Computed values

With r2SCAN-D4/SMD//B3LYP-D4, we obtain for Si nitride Si-N scission by HF (Si(NH2)3-NH2 cluster, aqueous phase) (4 additional explicit water molecules, 1 M etchant, associative mechanism) (remark: this method missed its lab check) a ΔG(separated reactants → reactant complex) at 25 °C of -11.3 kJ mol⁻¹, a G_rel of the 1st TS (forming Si–F bond, 25 °C, zero at separated reactants) of 7.0 kJ mol⁻¹, a free energy of the adduct intermediate relative to the isolated reactants at 25 °C of -54.3 kJ mol⁻¹, a Gibbs energy of the Si–N cleavage transition state (TS2) at 25 °C measured from the reactants at infinite separation of -31.0 kJ mol⁻¹ and a ΔGPC relative to isolated reactants (T = 25 °C) of -105.4 kJ mol⁻¹. With ωB97M-V/C-PCM//B3LYP-D4, we obtain for the aqueous cleavage of the Si-N bond of SiCl(OH)2-NHSiH3 (a cluster model of nitride with leftover Cl) by H2PO4⁻ (3 additional explicit water molecules, 1 M etchant, associative mechanism) (remark: this method missed its lab check) a ΔG(separated reactants → reactant complex) at 25 °C of 7.6 kJ mol⁻¹, a G_rel of the 1st TS (forming Si–O bond, 25 °C, zero at separated reactants) of 8.7 kJ mol⁻¹, a relative Gibbs energy of intermediate 1 (adduct, 25 °C, separated reactants = 0) of -9.6 kJ mol⁻¹, a relative Gibbs energy of TS2 (hydrogen transfer, 25 °C, separated reactants as zero) of 24.5 kJ mol⁻¹, a free energy of intermediate 2 (an adduct) with respect to the isolated reactants at 25 °C of -14.7 kJ mol⁻¹ and a Gibbs free energy of TS3 (Si-N bond cleavage) relative to the separated reactants at 25 °C of 1.2 kJ mol⁻¹. With ωB97M-V/C-PCM//B3LYP-D4, we obtain for Si-O scission by OH⁻(aq) in Si(C2H5)(CH3)2-OSiH3 (silylated oxide/low-k cluster model) (3 additional explicit water molecules, 1 M etchant, associative mechanism) (remark: this method missed its lab check) a ΔG(separated reactants → reactant complex) at 25 °C of 38.7 kJ mol⁻¹, a G_rel of the 1st TS (forming Si–O bond, 25 °C, zero at separated reactants) of 68.5 kJ mol⁻¹, a free energy of the adduct intermediate relative to the isolated reactants at 25 °C of 63.8 kJ mol⁻¹, a Gibbs energy of the Si–O cleavage transition state (TS2) at 25 °C measured from the reactants at infinite separation of 67.6 kJ mol⁻¹ and a ΔGPC relative to isolated reactants (T = 25 °C) of 5.2 kJ mol⁻¹. Calculations on the wet-chemical oxidation of silicon by an aqueous HF/H2O2 mixture as modeled at the Si-Si bond of the Si(SiH3)3-SiH3 cluster (3 additional explicit water molecules, 1 M preassociated etchant, stepwise oxidation) with r2SCAN-D4/SMD//B3LYP-D4 (remark: this method missed its lab check) yield a ΔG(separated reactants → reactant complex) at 25 °C of 29.0 kJ mol⁻¹, a ΔG‡(TS1) relative to separated reactants (Si–F formation + 2 H transfers, 25 °C) of 74.4 kJ mol⁻¹, a Gibbs energy at 25 °C of intermediate 1 (bond not yet cleaved) with respect to the infinitely separated reactants of 72.8 kJ mol⁻¹, a ΔG_TS2 (Si-Si breaking, T = 25 °C, relative to the free reactants) of 86.6 kJ mol⁻¹, a ΔG(INT2) vs. separated reactants (bond broken, site left vacant, 25 °C) of 75.6 kJ mol⁻¹ and a Gibbs energy of the third transition state relative to the separated reactants (Si-O forms, O-O breaks and H transfer, 25 °C) of 89.5 kJ/mol. Calculations on the aqueous In(OH)2(H2O)-AsH2 + HF reaction (In–As cleavage, InAs cluster model) (extra explicit waters: 4, etchant: 1 M, path: new group binds to the metal first) with ωB97M-V/SMD//B3LYP-D4 (remark: this method missed its lab check; includes the metal's uptake of water; the metal may hold too few waters) yield a ΔG(separated reactants → reactant complex) at 25 °C of -26.7 kJ mol⁻¹, a G_rel of the 1st intermediate (intact bond, new metal-bound group other than H2O, T = 25 °C, referenced to separated reactants) of 3.9 kJ mol⁻¹, a Gibbs free energy change from the isolated reactants to the second transition state (involving 3 H transfers) at 25 °C of 62.3 kJ mol⁻¹, a ΔG(IM2) relative to isolated reactants (bond unbroken, new metal-bound group other than H₂O, T = 25 °C) of 6.7 kJ mol⁻¹, a Gibbs free energy of TS3 (In-As bond cleavage) relative to the separated reactants at 25 °C of 12.9 kJ mol⁻¹ and a ΔGPC relative to isolated reactants (T = 25 °C) of 3.3 kJ mol⁻¹. Calculations on the breaking by F⁻ in the presence of NH4⁺, in water, of the Si-Si bond of an edge SiF2-Si on a ten-atom silicon cage capped with H (a (100)-face cluster model of silicon) (3 additional explicit water molecules, 1 M preassociated etchant, associative pathway) with ωB97M-V/C-PCM//B3LYP-D4 (remark: this method missed its lab check) yield a ΔG(separated reactants → reactant complex) at 25 °C of 19.0 kJ mol⁻¹, a G_rel of the 1st TS (forming Si–F bond, 25 °C, zero at separated reactants) of 26.8 kJ mol⁻¹, a relative Gibbs energy of intermediate 1 (adduct, 25 °C, separated reactants = 0) of -6.9 kJ mol⁻¹, a ΔG(IM2) relative to isolated reactants (bond cleaved, new group on central atom, T = 25 °C) of 37.5 kJ mol⁻¹, a Gibbs free energy of intermediate 3 (bond cleaved, new group on the central atom) relative to the separated reactants at 25 °C of 28.6 kJ mol⁻¹ and a ΔG(isolated reactants → H-transfer TS4) at 25 °C of 33.7 kJ mol⁻¹. Calculations on the cleavage of the Si-N bond in Si(NHSiH3)2(NH2)-NHSiH3 (Si3N4 cluster model) by aqueous HF in the presence of H3PO4 (3 additional explicit water molecules, 1 M preassociated etchant, associative pathway) with r2SCAN-D4/SMD//B3LYP-D4 (remark: this method missed its lab check) yield a ΔG(separated reactants → reactant complex) at 25 °C of -18.0 kJ mol⁻¹, a G(TS1) − G(separated reactants) for Si–F bond formation with H transfer at 25 °C of 16.5 kJ mol⁻¹, a relative Gibbs energy of intermediate 1 (adduct, 25 °C, separated reactants = 0) of -51.4 kJ mol⁻¹, a relative Gibbs energy of TS2 (hydrogen transfer, 25 °C, separated reactants as zero) of -50.9 kJ mol⁻¹, a free energy of intermediate 2 (an adduct) with respect to the isolated reactants at 25 °C of -47.8 kJ mol⁻¹ and a Gibbs free energy of TS3 (Si-N bond cleavage) relative to the separated reactants at 25 °C of -29.2 kJ mol⁻¹. Calculations on the F⁻-induced scission of the Ti–O bond of Ti(OSiH3)2(OH)-OSiH3 (a model cluster for Ti silicate) in water (extra explicit waters: 3, etchant: 1 M, path: new group binds to the metal first) with PBE0-D3(BJ)/SMD//B3LYP-D4 (remark: this method missed its lab check; includes the metal's uptake of water; the metal may hold too few waters; forms with a further bridge, which can be much lower, were left out) yield a ΔG(separated reactants → reactant complex) at 25 °C of 22.5 kJ mol⁻¹, a G_rel of the 1st TS (forming Ti–F bond, 25 °C, zero at separated reactants) of 27.0 kJ mol⁻¹, a G_rel of the 1st intermediate (intact bond, new metal-bound group other than H2O, T = 25 °C, referenced to separated reactants) of 1.7 kJ mol⁻¹, a relative Gibbs energy of TS2 (hydrogen transfer, 25 °C, separated reactants as zero) of 32.1 kJ mol⁻¹, a ΔG(IM2) relative to isolated reactants (bond unbroken, new metal-bound group other than H₂O, T = 25 °C) of 23.5 kJ mol⁻¹ and a ΔGPC relative to isolated reactants (T = 25 °C) of 16.6 kJ mol⁻¹. Calculations on Si–Si bond rupture in aqueous medium with HF2⁻ as the etching species (silicon represented by the cluster SiH2(SiH3)–SiH3) (no explicit water beyond the model, etchant concentration 1 mol·L⁻¹, associative mechanism) with ωB97M-V/C-PCM//B3LYP-D4 (remark: this method missed its lab check; with so few waters the separated reactants lie too high, so the etchant seems too reactive) yield a ΔG(separated reactants → reactant complex) at 25 °C of 24.8 kJ mol⁻¹, a G_rel of the 1st TS (forming Si–F bond, 25 °C, zero at separated reactants) of 71.0 kJ mol⁻¹, a relative Gibbs energy of intermediate 1 (adduct, 25 °C, separated reactants = 0) of 52.0 kJ mol⁻¹, a ΔG(IM2) relative to isolated reactants (bond cleaved, new group on central atom, T = 25 °C) of 75.1 kJ mol⁻¹ and a ΔGPC relative to isolated reactants (T = 25 °C) of -80.9 kJ mol⁻¹. With r2SCAN-D4/SMD//B3LYP-D4, we obtain for Hf–O bond cleavage in the hafnium silicate cluster model Hf(OSiH3)2(OH)–OSiH3 by HF with H3O⁺ in aqueous solution (3 additional explicit water molecules, 1 M preassociated etchant, incoming ligand binds to the metal first) (remark: this method missed its lab check; includes the metal's uptake of water; the metal may hold too few waters; forms with a further bridge, which can be much lower, were left out) a ΔG(separated reactants → reactant complex) at 25 °C of -63.9 kJ mol⁻¹, a G(TS1) − G(separated reactants) for Hf–F bond formation with H transfer at 25 °C of -32.9 kJ mol⁻¹, a G_rel of the 1st intermediate (intact bond, new metal-bound group other than H2O, T = 25 °C, referenced to separated reactants) of -75.5 kJ mol⁻¹, a ΔG(IM2) relative to isolated reactants (bond unbroken, new metal-bound group other than H₂O, T = 25 °C) of -80.4 kJ mol⁻¹, a Gibbs free energy of TS3 (Hf-O bond cleavage) relative to the separated reactants at 25 °C of -53.9 kJ mol⁻¹ and a ΔGPC relative to isolated reactants (T = 25 °C) of -80.6 kJ mol⁻¹. With ωB97M-V/SMD//B3LYP-D4, we obtain for F⁻-induced In–N bond scission in the InN model cluster In(OH)2(H2O)-NHIn(OH)2(H2O) in water (extra explicit waters: 3, etchant: 1 M, path: new group binds to the metal first) (remark: this method missed its lab check; includes the metal's uptake of water; the metal may hold too few waters; forms with a further bridge, which can be much lower, were left out) a ΔG(separated reactants → reactant complex) at 25 °C of -24.8 kJ mol⁻¹, a G_rel of the 1st TS (forming In–F bond, 25 °C, zero at separated reactants) of 3.5 kJ mol⁻¹, a Gibbs energy of the In–N cleavage transition state (TS2) at 25 °C measured from the reactants at infinite separation of 28.5 kJ mol⁻¹ and a ΔGPC relative to isolated reactants (T = 25 °C) of -42.4 kJ mol⁻¹. Calculations on Ge–H oxidation in Ge(SiH3)3–H (SiGe model cluster) by ClO⁻(aq) (3 additional explicit water molecules, 1 M etchant, single-step oxidation) with ωB97M-V/C-PCM//B3LYP-D4 (remark: this method missed its lab check) yield a ΔG(separated reactants → reactant complex) at 25 °C of 37.5 kJ mol⁻¹, a Gibbs energy of the transition state relative to the separated reactants (Ge-O forms, H-O forms, Ge-H breaks and O-Cl breaks, 25 °C) of 118.8 kJ/mol and a ΔGPC relative to isolated reactants (T = 25 °C) of -304.4 kJ mol⁻¹.